DFT results

- CsRbGdLuO4 in Pmma, (100) surface: r2SCAN+rVV10 (remark: may be polar) surface energy 1.9 J/m2
- cubic Ba2GaTaO6 in Fm-3m, point defect K_Ba: the study of a defect in DD-RSH-CAM (with r2SCAN's lattice and size correction) defect's donor level by DD-RSH-CAM, below the conduction-band bottom 5.74 eV, defect's acceptor level by DD-RSH-CAM, above the valence-band top 1.32 eV, defect's deepest level by DD-RSH-CAM, from the nearer band edge 1.32 eV
- orthorhombic Zn25Be2S26 in Imm2, (031) slab: r2SCAN meta-GGA surface energy 0.7 J/m2
- Cr8PaSn8As7O48 in Cmm2: r2SCAN+U volume 11 Å³/atom